Computed values

Compound & Symmetry & System & Functional & Remark & Result \\
\hline
low-density amorphous InGaZnO₄ (5.24 g/cm³) & - & Zn atom (bonded to 4 O; 3.62 Å from the defect) at an O vacancy holding one H (charge +1; as H on metal; the missing O was bonded to 2 In and 1 Zn; nearest metals In at 2.0 Å, In at 2.1 Å, Zn at 2.2 Å, Zn at 3.1 Å and Ga at 3.2 Å) & LAK on r2SCAN geometries & such values missed their lab check; a learned potential made the glass & quadrupole coupling C_Q of ⁶⁷Zn 24.9 MHz \\
low quartz (silicon(IV) oxide) & - & fluorine interstitial, at the lowest point of the migration energy curve & GGA-PBEsol & a rival form or path lies close; not checked against measurements & lowest principal value of the elastic dipole (positive if it expands the crystal) (charge -1, Fermi level at the valence band top) -0.8 eV; middle principal value of the elastic dipole (positive if it expands the crystal) (charge -1, Fermi level at the valence band top) 6.1 eV; highest principal value of the elastic dipole (positive if it expands the crystal) (charge -1, Fermi level at the valence band top) 8.9 eV \\
3-hexyne adsorbed on bare Ru(0001) & - & coverage 0.99 per nm², intact & r2SCAN+rVV10 & this method missed its lab check & adsorption energy (negative if bound) -3.57 eV \\
NH₂- and NH-covered beta-phase Si₃N₄(0001) (6.0 and 6.0 per nm², respectively) & - & surface N atom (bonded to 2 H and Si, and to W of the adsorbate; donating 2 H bonds to N; 0.1 Å below the adsorbate-free surface's top heavy atom) beside intact adsorbed WF6, coverage 0.67 × 10¹⁴ cm⁻² & PBEsol ΔSCF on r2SCAN+rVV10 geometries & its lab check passed, but had no case like this & core-level N 1s binding energy (from the vacuum level of the adsorbate-free surface, calibrated to one measured line) 402.81 eV; core-level N 1s binding-energy shift (relative to the substrate's own line) 2.26 eV \\
polar o-ZrO₂ with 6.25% of the cations replaced by Tb and 1.56% of the O sites left vacant as compensation & - & σ = 0, single SQS configuration, Zr₃₀Tb₂O₆₃ & DFT-LDA & not checked against measurements & lattice constant a 5.215 Å; lattice constant b 5.041 Å; lattice constant c 5.070 Å \\
gas-phase dissociative electron attachment e⁻ + SiMe(CF3) → Si(CF3)⁻ + CH3 & - & - & ωB97M-V//ωB97X-D3(BJ) & not checked against measurements & thermochemical threshold energy at 0 K 1.60 eV \\
reaction WOCl₄(C₂H₄)(g) + e⁻ → WOCl₄(g) + C₂H₄⁺(g) + 2e⁻ & - & - & PBE0-D3(BJ)//ωB97X-D3(BJ) & not checked against measurements & thermochemical threshold energy at 0 K 10.48 eV \\
diamond cubic elemental silicon & - & pair made of platinum at a substitutional site and carbon at a substitutional site, charge -1, spin 1/2, about Cs symmetry, nucleus: Si with 4 Si at 2.35 to 2.37 Å, 3.8 Å from the atom with the most spin, mean of 2 alike & DD-PBE0 on HSE06 geometries & - & net spin on the atom (in its Voronoi cell) 0.037 electrons \\
free-standing (010) slab of polar orthorhombic (Pca21) HfO₂ with 4 cation layers & - & polar c axis, coverage of 2 H₂O per 26 Å² on each face & r2SCAN+rVV10 & not checked against measurements & mean cation Bader charge in cation layer 1 (counted from the surface, mean of both faces) 2.66 e; mean cation Bader charge in cation layer 2 (counted from the surface, mean of both faces) 2.66 e \\
loss of one H atom from adsorbed CH₃CHC(O)CHCHCHC to the Ir(111) surface, leaving CH₃CHC(O)CCHCHC* and H* & - & - & harmonic transition-state theory on optB88-vdW//rev-vdW-DF2 & the same calculation in rev-vdW-DF2 missed its lab check on barriers & log10 of the forward rate constant in s⁻¹ (200 °C) 5.5; log10 of the forward rate constant in s⁻¹ (300 °C) 6.9; log10 of the forward rate constant in s⁻¹ (400 °C) 7.8; log10 of the backward rate constant in s⁻¹ (300 °C, per site at unit coverages) 7.0 \\
amorphous indium zinc oxide with an atomic In:Zn ratio of 2:1 & - & In atom (bonded to 4 O; 3.08 Å from the defect) at an O vacancy holding two H (charge 0; as two H on metals; the missing O was bonded to 4 In; nearest metals In at 2.1 Å, In at 2.2 Å, In at 2.7 Å, In at 3.0 Å and In at 3.5 Å) & LAK on r2SCAN geometries & such values missed their lab check, which had only other elements; a learned potential made the glass; the structure isn't a minimum in HSE06 & quadrupole coupling C_Q of ¹¹⁵In -229 MHz \\
ferroelectric lithium metaniobate & - & arsenic interstitial, Δμi = 0 for all elements, relative to the elemental phases & HSE & a lower state may be missing; an unsure finite-size correction; the guest may have taken a host atom's site; not checked against measurements & formation energy with Fermi level in mid gap -0.34 eV; most stable charge with Fermi level in mid gap 5 e; formation energy with Fermi level at valence band top (charge +5) -13.42 eV \\
t-phase Hf₀.₅Zr₀.₅O₂ (P42/nmc) with 12.5% Y (cation-site basis) and 3.12% compensating O vacancies (O-site basis) & - & σ = 0, single SQS configuration, Hf₁₄Zr₁₄Y₄O₆₂ & GGA-PBEsol & not checked against measurements; the tetragonal cell is distorted, and is tetragonal only on average & mean optical permittivity 5.21 \\
gaseous Ir(CNMe)⁺ & - & triplet, cation of: (methyl isocyanide)iridium & ωB97M-V//ωB97X-D3(BJ) & the singlet is spin-contaminated, so the true gap is probably about twice this & electronic energy of the singlet relative to the triplet 0.22 eV \\
Nb₂CAs MAX phase & - & structure optimized with r2SCAN & r2SCAN + SOC + Boltzmann transport with a constant relaxation time & the same calculation in r2SCAN missed its lab check on Hall coefficients for a constant mean free path & ordinary weak-field Hall coefficient at 295 K (negative if electron-like) (field along a) -1.62 ×10⁻¹⁰ m³/C; ordinary weak-field Hall coefficient at 295 K (negative if electron-like) (field along c) -1.30 ×10⁻¹⁰ m³/C; ordinary weak-field Hall coefficient at 295 K (negative if electron-like) (averaged over directions) -1.51 ×10⁻¹⁰ m³/C \\
interstitial O₂ molecule in amorphous In-Ga-Zn oxide (In:Ga:Zn = 1:1:4) & - & next to a cavity, relaxed structure at charge 0: triplet-state O₂, first O not metal-bound, second O bound to Zn at 2.38 Å, EF = EC, O₂ gas reference & HSE06 (relaxed in HSE06) & a learned potential made the glass; not checked against measurements, and a related check on crystals missed; without dispersion; one site in one model & formation energy (charge 0) 1.33 eV; formation energy (charge -1) 0.38 eV; formation energy (charge -2) -0.25 eV \\
bixbyite diindium trioxide & Ia3̄ & diffusion of the Si_In-V_In complex, path: the lowest for long-range travel, charge -2 & GGA-PBEsol & a rival form or path lies close; not checked against measurements & lowest principal value of the saddle's elastic dipole less the ground state's orientation average (positive if it expands the crystal) -16.6 eV; middle principal value of the saddle's elastic dipole less the ground state's orientation average (positive if it expands the crystal) -10.7 eV; highest principal value of the saddle's elastic dipole less the ground state's orientation average (positive if it expands the crystal) -4.5 eV \\
monoclinic zirconium(IV) oxide & - & indium-on-zirconium substitution, q = -1 & HSE & - & distance from In to O (the 4th nearest O) 2.24 Å; stretching force constant between In and O (the 4th nearest O) 2.6 eV/Å²; distance from In to O (the 5th nearest O) 2.25 Å; stretching force constant between In and O (the 5th nearest O) 2.3 eV/Å²; distance from In to O (the 6th nearest O) 2.27 Å; stretching force constant between In and O (the 6th nearest O) 1.0 eV/Å² \\
H-covered Ge(110) & - & reaction GeCl2(g) + H* → GeHCl2* (insertion in a surface bond) at a surface Ge atom, A = 1.36 nm² per surface cell & RPBE//r2SCAN+rVV10 & not checked against measurements & adsorption energy before reaction (negative if bound) 0.00 eV; reaction energy (from the separated reactants to the product) -0.18 eV \\
α-aluminum(III) oxide & R3̄c & hafnium-on-aluminum substitution & r2SCAN with HSE06 band edges & spin-orbit coupling matters here, and is left out; less sure for a partly filled d or f shell; the host's gap may be too narrow; this method missed its lab check & transition level above valence band (+1/0) 6.87 eV; transition level below conduction band (+1/0) 1.24 eV; transition level above valence band (0/-1) 7.62 eV; transition level below conduction band (0/-1) 0.49 eV \\
Li2CuSn & F-43m & r2SCAN structure & PBEsol + Boltzmann transport with a constant mean free path & the same calculation in r2SCAN missed its lab check & ordinary weak-field Hall coefficient at 295 K (negative if electron-like) 2.11 ×10⁻¹⁰ m³/C \\
BN & F-43m & O on N's site next to a vacancy of B, in its lowest form at each charge & HSE & it may have changed its form; not checked against measurements & transition level above the valence band top at -2% biaxial strain in the (001) plane in the most favourable orientation (0/-1) 2.109 eV \\
La in place of Hf paired with a vacancy of O at the 180° domain wall on (100) in polar orthorhombic (Pca21) Hf0.5Zr0.5O2 & - & with the tetragonal pattern reversed and the polar layers in register, cations ordered in planes that alternate along c, charge +1, defect at (0, 0, 0) and (-0.25, -0.25, 0.25) of the non-polar parent's cell, 3-fold O site, one defect per 51 Å² of wall & PBEsol on r2SCAN+rVV10 geometries & not checked against measurements; a lower state, in which the wall leaves or distant rows reverse, isn't counted; the wall slides freely from some places; the wall is held partway through a step, so it depends on the defects' spacing; uncorrected for its images' field, which can attract the wall & binding energy to the wall (positive if they attract) 0.979 eV \\
Zr4Al3 & P6/mmm & 0.2 at.% excess Zr & PBEsol + transition-state theory with r2SCAN vibrations & the same calculation in r2SCAN missed its lab check on diffusion in compounds; leaves out a mechanism that could be faster; a lower path may exist & Arrhenius activation energy at 300 °C of the net-transport (not tracer) diffusivity of Al (along c) 5.88 eV; log10 of the net-transport (not tracer) diffusivity of Al in cm²/s at 100 °C (along c) -75.4; log10 of the net-transport (not tracer) diffusivity of Al in cm²/s at 300 °C (along c) -47.7; log10 of the net-transport (not tracer) diffusivity of Al in cm²/s at 400 °C (along c) -40.0 \\
the gas-phase dissociation SnCl3(StBu) → SnCl2(StBu) + Cl & - & - & PBE0-D3(BJ)//ωB97X-D3(BJ) & not checked against measurements & bond dissociation energy at 0 K 3.53 eV \\
loss of OH from PO(OH) to give PO in the gas phase & - & - & CCSD(T)//ωB97X-D3(BJ) & not checked against measurements & bond dissociation energy at 0 K 4.72 eV \\
CF₃COOH adsorbed at the bare (110) facet of RuAl & - & not dissociated, surface concentration 1.00E14 cm-2 & rev-vdW-DF2 & - & shortest bond from adsorbate C to surface Ru 2.06 Å \\
H_i defect in amorphous In-Zn oxide, cation ratio In:Zn = 1:2 & - & averaged across sites, EF at the CBM, relative to half the H₂ energy & HISS & a learned potential made the glass; not checked against measurements; some of its traps are shallow in r2SCAN, and may ionise in a larger cell & formation energy (charge -1) 0.56 eV; formation energy (charge -1, counting only the hydride at -1) 0.83 eV \\
1,3-dimethylimidazol-2-ylidene adsorbed on bare Mo(110) & - & coverage 0.89 per nm², intact & r2SCAN+rVV10 & - & deformation energy of the surface 0.28 eV; deformation energy of the adsorbate 3.53 eV; interaction energy of the deformed adsorbate and surface -7.51 eV; nonlocal dispersion term of the adsorption energy -0.73 eV \\
aqueous cleavage of the Ga-O bond of Ga(OH)2(H2O)-OIn(OH)2(H2O) (a cluster model of an oxide of In, Ga, Zn or Sn, such as IGZO or ITO) by HF2⁻ & - & 3 extra explicit H2O, [etchant] = 1 M, incoming ligand coordinates to the metal first & r2SCAN-D4/SMD//B3LYP-D4 & this method missed its lab check; the change with temperature is unreliable; rough, as its top isn't a saddle; the metal has fewer neighbors than in many solids, so may react far more easily than its film; the metal may hold too few waters; ωB97M-V's barriers on metals are below measured ones; forms with a further bridge, which can be much lower, were left out & log10 of the Eyring rate per bond in s⁻¹ (80 °C, 1 mol/L of etchant) 9.7 \\
LuGa3 & Pm-3m & (111) top surface, current along [10-1], single crystal with fully diffuse surfaces & r2SCAN + a Boltzmann size-effect model & not checked against measurements; its bulk resistivity comes from a calculation that missed its lab check & thin-film resistivity at 295 K (5 nm thick) 20.1 μΩ cm; thin-film resistivity at 295 K (10 nm thick) 16.5 μΩ cm; thin-film resistivity at 295 K (20 nm thick) 14.5 μΩ cm \\
organosilicate glass (SiCOH) with two methyl groups to three Si (modelled as Si27C18O45H54) & - & one Ar atom, at one cell's bottleneck, centred 1.71 Å from the nearest atom of the undisturbed glass, closest contact Ar to H 2.58 Å & transition-state theory on r2SCAN+rVV10 & not checked against measurements; the glass is a bond-switching model; uncertain by an order of magnitude or more; a real film may be far more permeable & log10 of the permeability in mol/(m s Pa) (that cell's, dilute gas, 25 °C) -13.8; log10 of the permeability in mol/(m s Pa) (that cell's, dilute gas, 200 °C) -13.6; log10 of the permeability in mol/(m s Pa) (that cell's, dilute gas, 400 °C) -13.5 \\